DFT results

Rh2ZnB (space group P2_1/m), neutral Zn-site vacancy (V_Zn), 32-atom supercell, elemental reference states | HSE (remark: doubtful: it includes the strain energy of another functional's geometry) | formation energy: 2.33 eV
Zr3RuRh2 (space group P4/mmm) | HSE | average DOS within approximately ±0.4 eV of the Fermi level: 0.626 states/eV per atom